DFT results

ordered CdS0.5Te0.5 [P-4m2], +1.5% (001) biaxial strain | Stillinger-Weber (force field) | energy relative to the unstrained cell 2.985 meV/atom | mean in-plane stress, positive in tension 1.093 GPa